compound & symmetry & case & method & remark & result \\
\hline
thermal ALD of Ir on Ir(100) from Ir(EtCp)(chd), then H2O & - & doses: 10 Pa for 2 s then 100 Pa for 10 s, with 5 s purges, chd: 1,3-cyclohexadiene & a mean-field microkinetic model on r2SCAN+rVV10//rev-vdW-DF2 (worse than guessing on published processes) & this model missed its lab check; the model has no sink for the precursor's carbon, so any that stays limits growth; self-limited growth & net growth per cycle (GPC) of Ir at 400 °C 1.7 atoms/nm² \\
InAl$_{3}$P$_{4}$ & P$\bar{4}$3m, no. 215 & Ru at an interstitial site, an ordered alloy, in the growth that favours it most, with chemical potentials relative to the elements of -0.72 eV for Ru & r2SCAN with HSE06 band edges & a lower state may be missing; an unsure finite-size correction; not checked against measurements & defect formation energy at the valence band maximum (q = +3) 1.79 eV \\
NbB2 & P6/mmm & V migration by the vacancy mechanism, on Nb's site, paired with a vacancy of Nb & optB86b-vdW on r2SCAN geometries & the same calculation in r2SCAN missed its lab check & E$_{a}$ for diffusion at constant c$_{v}$ 5.53 eV \\
adsorbed Co monomer on ML 1T-HfSe$_{2}$ & - & - & transition-state theory on rev-vdW-DF2 with r2SCAN+rVV10's prefactor & the same calculation in r2SCAN+rVV10 missed its lab check on barriers; functionals disagree on its spin & hopping rate per path in the easiest direction at 25 °C 0.0027 s⁻¹; hopping rate per path in the easiest direction at 100 °C 3.1 s⁻¹; hopping rate per path in the easiest direction at 250 °C 9700 s⁻¹; hopping rate per path in the easiest direction at 400 °C 840000 s⁻¹ \\
sinoite (Si$_{2}$N$_{2}$O) & - & C-for-N substitution, net spin 1 μB at charge 0 and 0 μB at charge -1 & HISS & - & generalized coordinate change ΔQ, charge states 0/-1 1.15 amu^½ Å; maximum atomic displacement between charge states 0 and -1 0.11 Å \\
zinc-blende GaAs & - & Sn-for-As substitution & DD-RSH-CAM & - & distance between Sn and its nearest neighbor Ga in the +1 charge state 2.54 Å; Sn dopant offset from the lattice site at q = +1 0.05 Å; distance between Sn and its nearest neighbor Ga in the 0 charge state 2.54 Å; Sn dopant offset from the lattice site at q = 0 0.02 Å; distance between Sn and its nearest neighbor Ga in the -1 charge state 2.53 Å; Sn dopant offset from the lattice site at q = -1 0.02 Å \\
short-circuited TiN(111)/Pca2_1-Hf$_{0.5}$Zr$_{0.5}$O$_{2}$(001)/TiN(111) heterostructure with each electrode terminated by its Ti plane & - & 8 cation planes thick, ordered alloy, rock-salt TiN strained to fit the film, abrupt single-domain model, polarization counted from cubic fluorite, with Ta in place of all the outermost cations and 1/2 O added for each outermost cation at its top interface, polarized away from the top interface & r2SCAN+rVV10 & not checked against measurements; the film became distorted at an interface & E$_{⊥}$ in the film (normal to the film plane, negative if opposing P) -5.3 MV/cm \\
amorphous SiOCN with 11 at.% H (Si$_{40}$O$_{40}$N$_{18}$C$_{10}$H$_{14}$ model) & - & reaction Si-C + HBr → Si-Br + H-C of one molecule with one Si-C bond, at one 1.98 Å bond picked for a low transition state and for a low product, with the attacked Si bonded to 2 O, 1 N and 1 C, and the leaving C to 2 H and 2 Si at angles of 97°, 109° and 140° to the bond, before the molecule comes & r2SCAN+rVV10 & the glass is a bond-switching model & Bader charge on Si at the site of attack 3.04 e; Bader effective charge of the departing C atom -1.33 e \\
adsorbate-free hexagonal-phase La$_{2}$O$_{3}$(0001) & - & ordered monolayer of the amine C6H7N (R-NH2 → RNH2*, R = phenyl), 2.99 molecules per nm², 2 per cell & BEEF-vdW on rev-vdW-DF2 geometries & this kind of calculation missed its lab check; such changes were mostly too negative & work function shift relative to the uncoated surface, from the vacuum potential step in the absence of band bending -0.48 eV \\
F/Si(100)-(2×1) (1 ML, one F per dimer atom) & - & surface F atom (bonded to Si of the adsorbate; level with the adsorbate-free surface's top heavy atom) beside reacted SiH2I2 (split into FH2ISi (with F from the slab, with no bond to the surface) and I (on Si)), coverage 0.85 per nm² & r2SCAN on r2SCAN+rVV10 geometries & other products may be lower & ground-state partial charge on F from Bader analysis -0.87 e; final-state Bader charge of F, including the core-hole charge -0.06 e \\
amorphous Ga-Zn-O with Ga:Zn = 5:1 & - & O atom (bonded to 2 Ga and 1 Zn; 3.60 Å from the defect) at interstitial H (charge +1; as a hydroxyl; nearest metals Ga at 2.4 Å, Ga at 2.4 Å, Ga at 2.8 Å, Ga at 3.0 Å and Ga at 3.1 Å) & HSE06 on r2SCAN geometries & such values missed their lab check; a learned potential made the glass & ¹⁷O NMR quadrupolar coupling parameter C_Q 5.97 MHz \\
hydroxylated α-Al2O3(0001), with 15.3 bridging OH per nm² & - & ordered monolayer of the aminosilane C15H35NOSi (O-H* + R-SiMe2(NMe2) → O-SiMe2R* + HNMe2, R = 11-hydroxyundecyl), 2.56 molecules per nm², 2 per cell & optB88-vdW on rev-vdW-DF2 geometries & not checked against measurements & energy of reaction per attached molecule starting from the unfunctionalised substrate and the gas (negative if downhill) -1.61 eV \\